We ran DFT (PBEsol) on BaZrO3 in Pm-3m, cubic (cubic perovskite structure, in tension along [111], other stresses relaxed) (remark: past the first instability in r2SCAN) and found that its true tensile stress at 37.5% strain is 49.4 GPa, its true tensile stress at 40% strain is 50.8 GPa, its true tensile stress at 42.5% strain is 51.9 GPa, its true tensile stress at 45% strain is 52.6 GPa, its true tensile stress at 47.5% strain is 53.3 GPa and its true tensile stress at 50% strain is 53.3 GPa.
When an ordered alloy with Si substituting for 1 of 16 Mo atoms in Mo in Im-3m, cubic (neutral Mo15Si cell of symmetry Pm-3m, in tension along [100], other stresses relaxed) is calculated with RPBE, the true tensile stress at 12.5% strain is 22.8 GPa, the true tensile stress at 13.8% strain is 22.6 GPa and the true tensile stress at 15% strain is 21.7 GPa.
We ran DFT (PBEsol) on Al3Sc in Pm-3m (L12 structure, in uniaxial strain normal to (111), lateral lattice held) and found that its true tensile stress at 1.2% strain is 2.27 GPa, its true tensile stress at 3% strain is 5.24 GPa, its true tensile stress at 6% strain is 9.10 GPa, its true tensile stress at 9% strain is 11.9 GPa, its true tensile stress at 12% strain is 14.0 GPa and its true tensile stress at 15% strain is 15.2 GPa.
When TaAl3 in I4/mmm, tetragonal (D022 structure, in uniaxial strain normal to (001), lateral lattice held) is calculated with DFT (PBEsol) (remark: past the first instability in r2SCAN), the true tensile stress at 18% strain is 29.4 GPa, the true tensile stress at 21% strain is 30.5 GPa, the true tensile stress at 24% strain is 31.0 GPa, the true tensile stress at 27% strain is 30.8 GPa and the true tensile stress at 30% strain is 30.1 GPa.